First-principles data

- Cr2N2NbW (P4/nmm), P4/nmm order with 0% unlike pairs: WC DOS within ~0.4 eV of EF 0.473 states/eV per atom
- Al2CCo6 (P4/mmm): PBE net magnetization 0.5 μB/atom